Compound	System	Theory	Remark	Bond length C-H [Å]	Bond length C-O [Å]	Bond length C-C [Å]	Bond length C-O (to the surface) [Å]	Height above the adsorbate-free surface's top heavy atom [Å]
SiO2 (amorphous, 4.1 surface OH per nm²)	C atom (in C7H6O; bonded to H, O and C, and to O of the surface) of reacted benzaldehyde (inserted into a surface Si-O bond), adsorbate coverage of 0.69 per nm²	r²SCAN+rVV10	one small patch, and a learned potential made the glass; the surface is metastable, as it has a lower form; other products may be lower	1.10	1.43	1.50	1.40	-1.1